Mg3HgS4 (P-43m), +1% biaxial strain in the (110) plane / DFT-PBEsol / static relative permittivity: 8.9
YScCS (P-3m1) / PET-MAD-S 1.6 (machine-learned potential) / bulk modulus K: 105 GPa